Computed values

gaseous CrO3⁺ (doublet, cation of: chromium trioxide) was studied in ωB97X-D3(BJ), where its harmonic frequency 1 of 6 (lowest to highest) equals 251 cm-1, its harmonic frequency 2 of 6 (lowest to highest) equals 253 cm-1, its harmonic frequency 3 of 6 (lowest to highest) equals 418 cm-1, its harmonic frequency 4 of 6 (lowest to highest) equals 765 cm-1, its harmonic frequency 5 of 6 (lowest to highest) equals 1039 cm-1 and its harmonic frequency 6 of 6 (lowest to highest) equals 1109 cm-1.
A gain peak (mostly the N-H stretch of hydrogen-bonded NH2 bonded to Hf and Si) in the infrared difference spectrum (after less before, reacting groups only, field normal to the surface, 20 cm-1 line width) of the step N-HfCl3* + NH3 → N-HfCl2(NH2)* + HCl (earlier: HfCl4 binds at N-H and loses Cl as HCl) on β-Si3N4(0001) with 6.0 NH2 and 6.0 NH per nm² (1.5 nm² cell) was studied in r²SCAN+rVV10 (remark: such values missed their lab check in r2SCAN+rVV10; the product may have lower forms), where its harmonic frequency equals 3194 cm-1.
The O_i-Pt_Si associate in diamond cubic silicon (space group Fd-3m) (charge 0, Cs symmetry, local vibrational mode: the 2nd highest of 2, mostly of atoms other than the defect's O) was studied in HSE06 at r²SCAN's lattice, where its harmonic mode frequency ω (64-site supercell, Brillouin zone sampled at one point) equals 601 cm-1.
Within PBEsol, the band of the rock of CH3 bonded to Si (the highest in wavenumber of 3 such; 3 modes per cell) at the reacting site after the step Si-H* + SiMe3(NMe2) → Si-SiMe3* + HNMe2 on 4H-SiC(0001) surface with each topmost Si atom terminated by one H (lateral cell size 1.0 nm²) (remark: the product may have lower forms) is found to have a harmonic vibrational frequency (intensity-weighted average) of 820 cm-1.
The P_Ga defect in wurtzite gallium nitride (space group P63mc) (charge +2, C3v symmetry, local vibrational mode: the 3rd highest of 5, mainly a stretch of N-P) was studied in HSE06 at r²SCAN's lattice (remark: may lie within the host's longitudinal optical band), where its harmonic vibrational frequency equals 798 cm-1.
Within r²SCAN+rVV10, the band of the bend of OH bonded to Hf (one mode per cell) at the reacting site before the step O-H* + HfBr4 → O-HfBr3* + HBr on hydroxyl-terminated monoclinic HfO2(-111) with 2.3 terminal and 2.3 bridged OH per nm² (lateral cell size 1.3 nm²) (remark: such values missed their lab check in r2SCAN+rVV10) is found to have a harmonic frequency of 690 cm-1.
The band of the bend of OH bonded to two Al (the highest in wavenumber of 3 such; 5 modes per cell) at the reacting site before the step O-H* + MoF6 → O-MoF5* + HF on hydroxylated α-Al2O3(0001) surface with 15.3 bridging OH groups per nm² (lateral cell size 1.4 nm²) was studied in PBEsol (remark: such values missed their lab check in r2SCAN+rVV10), where its harmonic vibrational frequency (intensity-weighted average) equals 925 cm-1.
Within r²SCAN+rVV10, the band of the bend of OH bonded to Si (mixed with the Si-O stretch of OH bonded to Si; motion of the slab's own bonds; the higher in wavenumber of 2 such; 4 modes per cell) at the reacting site before the step O-H* + SiPh(OMe)3 → O-SiPh(OMe)2* + MeOH on α-cristobalite SiO2(101) with 4.9 single silanols per nm² (1.6 nm² cell) (remark: such values missed their lab check in r2SCAN+rVV10) is found to have a harmonic vibrational frequency (intensity-weighted average) of 959 cm-1 and a harmonic wavenumber ν̃ of the deuterated analogue (D instead of H) of 733 cm-1.